## oxidation of the Si–C bond in low-k OSG (modeled as a Si(OH)F₂-CH₃ cluster) by H₂O₂ in water, microsolvated by 3 additional H2O, c(etchant) = 1 mol/L, oxidation in multiple steps
ωB97M-V/SMD//B3LYP-D4 results
remark: this method missed its lab check; probably too high, as this functional overestimates saddles with a long O-O bond
relative electronic energy of TS2 (C-O forming, Si-C breaking, O-O breaking, H transfer) vs. separated reactants: 94.4 kJ mol⁻¹

## monoclinic ZrO₂ (P2₁/c, #14), C-for-O substitution adjacent to a Cl-for-O substitution (CO–ClO), charge -2, spin 1/2, on the O site with 4 Zr at a mean 2.21 Å and the O site with 3 Zr at a mean 2.09 Å, about C1 symmetry, nucleus: Zr with 7 O at 2.02 to 2.31 Å, 3.27 Å from the atom with the most spin
HSE06 results
remark: not checked against measurements
C_Q(⁹¹Zr): -20.0 MHz
EFG asymmetry (V_xx − V_yy)/V_zz: 0.87